Simulation summary

With LAK on r2SCAN geometries, we obtain for a Zn atom (neighbours O at 1.87, 1.89 and 1.90 Å; nearest metal In at 2.99 Å; 2.36 Å from the defect) at an O vacancy holding one H (charge 0; as H on metal; the missing O was bonded to 2 In and 1 Zn; nearest metals In at 1.9 Å, In at 2.2 Å, Zn at 2.4 Å, Ga at 3.4 Å and Ga at 3.6 Å) in InGaZnO4 in the amorphous phase (remark: a learned potential made the glass; it may ionize in a larger cell; this form is never the stable one in HSE06) a local s spin magnetization inside the PAW sphere of 0.011 electrons, a p-electron spin moment of the atom within its PAW sphere of 0.019 electrons and a local d spin magnetization in the PAW sphere of 0.014 electrons.

Calculations on a Ga atom (neighbours O at 1.85, 1.87, 1.89, 1.97 and 2.12 Å; nearest metal Ga at 3.00 Å; 4.21 Å from the defect) at an O vacancy holding one H (charge 0; as H on metal; the missing O was bonded to 2 Ga; nearest metals Ga at 1.2 Å, Ga at 2.2 Å, Ga at 3.2 Å, Ga at 3.5 Å and Ga at 3.5 Å) in Ga2O3 in the amorphous phase with r²SCAN (remark: a learned potential made the glass; this form is never the stable one in HSE06) yield a local s spin magnetization inside the PAW sphere of 0.001 electrons, a p-electron spin moment of the atom within its PAW sphere of 0.001 electrons and a local d spin magnetization in the PAW sphere of 0.001 electrons.

With LAK on r2SCAN geometries, we obtain for an O atom (neighbours Zn at 1.95 Å (which has 3 O), Zn at 1.96 Å (4 O), In at 2.18 Å (4 O); 2.54 Å from the defect) at an O vacancy (charge +1; the missing O was bonded to 1 In and 2 Zn; nearest metals Zn at 1.5 Å, In at 2.0 Å, Zn at 2.6 Å, Zn at 3.3 Å and Zn at 3.4 Å) in amorphous In-Ga-Zn-O (In:Ga:Zn = 2:1:3) (remark: a learned potential made the glass; it may ionize in a larger cell; this form is never the stable one in HSE06) a local s spin magnetization inside the PAW sphere of 0.013 electrons and a p-electron spin moment of the atom within its PAW sphere of 0.108 electrons.

With r²SCAN, we obtain for a Ga atom (neighbours O at 1.87, 1.88 and 1.89 Å; H at 1.56 Å; nearest metal Ga at 2.97 Å; 1.56 Å from the defect) at an O vacancy holding two H (charge +1; as two H on metals; the missing O was bonded to 1 In, 1 Ga and 2 Zn; nearest metals Ga at 1.7 Å, Zn at 1.9 Å, Zn at 2.3 Å, In at 2.8 Å and Zn at 3.5 Å) in amorphous In-Ga-Zn-O (In:Ga:Zn = 1:3:2) (remark: a learned potential made the glass; this form is never the stable one in HSE06) a local s spin magnetization inside the PAW sphere of 0.004 electrons, a p-electron spin moment of the atom within its PAW sphere of 0.006 electrons and a local d spin magnetization in the PAW sphere of 0.002 electrons.

With HSE06 on r2SCAN geometries, we obtain for a Ga atom (neighbours O at 1.87, 1.88 and 1.97 Å; nearest metal Ga at 2.63 Å; 1.12 Å from the defect) with the most spin in its sphere at an O vacancy (charge +1; the missing O was bonded to 2 Ga and 1 Zn; nearest metals Ga at 1.1 Å, Ga at 2.1 Å, Zn at 2.4 Å, Zn at 3.1 Å and Zn at 3.6 Å) in amorphous In-Ga-Zn oxide (In:Ga:Zn = 1:3:6) (remark: a learned potential made the glass; this form is never the stable one in HSE06) a local s spin magnetization inside the PAW sphere of 0.054 electrons, a p-electron spin moment of the atom within its PAW sphere of 0.088 electrons and a local d spin magnetization in the PAW sphere of 0.021 electrons.

Calculations on an H atom (neighbours Zn at 1.75 Å (which has 4 O), Zn at 1.90 Å (4 O); nearest O at 2.20 and 2.38 Å) with the most spin in its sphere at interstitial H (charge 0; as H on metal; nearest metals Zn at 1.7 Å, Zn at 1.9 Å, In at 2.7 Å, Ga at 3.1 Å and In at 3.3 Å) in amorphous In-Ga-Zn-O (In:Ga:Zn = 3:1:2) with LAK on r2SCAN geometries (remark: a learned potential made the glass; the structure isn't a minimum in HSE06; this form is never the stable one in HSE06) yield a local s spin magnetization inside the PAW sphere of 0.212 electrons.